K₄CaPu₃O₁₂ (Im3̄m, no. 229) by r²SCAN -> Pu–O nearest-neighbor distance 1.92 Å, Ca–O nearest-neighbor distance 2.34 Å, K–O nearest-neighbor distance 3.01 Å
Tl3Mo10O30 (C2/m) by r²SCAN+U -> Mo–O nearest-neighbor distance 1.68 Å, Tl–O nearest-neighbor distance 2.64 Å
AuAsTe₂ (P4/mmm, no. 123) by r²SCAN+rVV10 -> As–Te nearest-neighbor distance 2.88 Å, Au–Te nearest-neighbor distance 2.88 Å
Ce₆S₅Cl (C2/m, no. 12) by r²SCAN -> Ce–S nearest-neighbor distance 2.82 Å, Ce–Cl nearest-neighbor distance 2.97 Å